We ran HISS+SOC on alpha-La2WO6 and found that its computed band-gap energy is 5.10 eV.
When the (100) facet of ZnTe (space group P4_2/mnm) (14.8-Å-thick slab) is calculated with r²SCAN, the computed band-gap energy is 2.11 eV. In experiments on bulk ZnTe (F-43m), the band gap is 2.26 eV (bulk).
When HgZnTe2 (space group Pmn21) is calculated with GGA-PBEsol (remark: doubtful: the gap is so narrow that the bands may be crossed or inverted), the computed band-gap energy is 0.06 eV.
When the (110) facet of Ba2LuWO6 (space group Fm-3m) (5.9-Å-thick slab) is calculated with HSE, the computed band-gap energy is 0.00 eV.
We ran HISS on the (101) surface of Ti3GaC (space group P4/mbm) (11.8 Å film) and found that its computed band-gap energy is 0.00 eV.
We ran HSEsol on a film, in (100) orientation, of CaPd4In2 (about 12 Å thick, orientation given in the ordered crystal's axes, with magnesium in place of the outermost calcium) and found that its computed band-gap energy is 0.00 eV.
When BaSrGe3 (space group Cmcm) is calculated with rev-vdW-DF2, the computed band-gap energy is 0.00 eV.
When HgZn4SSe4 (space group F222) is calculated with HSE, the computed band-gap energy is 1.69 eV.